Simulation summary

Within r2SCAN meta-GGA, Ti4MoN5 (I4/mmm) is found to have a ΔE_f of -1.60 eV per atom.
Within r2SCAN meta-GGA, SrCu9Al4 (R3c) is found to have a shear modulus μ of 31 GPa and an E of 86 GPa.
Within r2SCAN, with faces that a learned potential relaxed and DFT didn't, La3O4(NO3) (Cmmm) is found to have a 5 nm particle formation energy from slabs optimized with a machine learning potential rather than DFT of -2.590 eV per atom.
K4Mo2O6S2·3H2O (C2/c, No. 15) was studied in G0W0 from r2SCAN, where its lowest direct r2SCAN+G0W0 bandgap equals 6.06 eV and its minimum direct gap minus fundamental gap from G0W0 on top of r2SCAN equals 0.02 eV.
Within HSE06 hybrid DFT, SnGeF8 (C2/m, No. 12) is found to have a computed minimum direct energy gap of 6.44 eV and a computed SOC-corrected band gap of 6.45 eV.
Within r2SCAN meta-GGA, Bi2AuZr3Y3 (P-62m, No. 189) (remark: the magnetic order is undecided) is found to have a largest site-resolved magnetic moment of 0.25 μ_B, a μ_0M of 0.00 T, an absolute spin polarisation at the Fermi level of 0.00 % and a magnetic energy difference ΔE = E_other − E_FM (lowest-energy other order) of -3 meV per magnetic atom.
Lu7GeNb7WO32 (P1, No. 1) was studied in r2SCAN meta-GGA, where its bulk elastic modulus equals 141 GPa.
La23Se32 (P1, No. 1) was studied in r2SCAN meta-GGA, where its ρ equals 6.28 g/cm3, its E_hull (compound itself excluded from the hull) equals 14 meV per atom, its cohesive energy equals 5.43 eV per atom and its Fermi-level density of states equals 0.70 per eV per atom.